According to LAK on r2SCAN geometries, an O atom (bonded to 2 In and 1 Ga; 3.70 Å from the defect) at interstitial H (charge -1; as a hydroxyl; nearest metals Zn at 2.3 Å, Zn at 2.6 Å, In at 2.9 Å, In at 3.0 Å and In at 3.3 Å) in underdense amorphous InGaZnO4 of density 5.24 g/cm³ (remark: such values missed their lab check; a learned potential made the glass; metals trap two of the electrons, and in HSE06 such forms are almost never as stable as charge +1) has a quadrupole coupling C_Q of ¹⁷O of 4.16 MHz.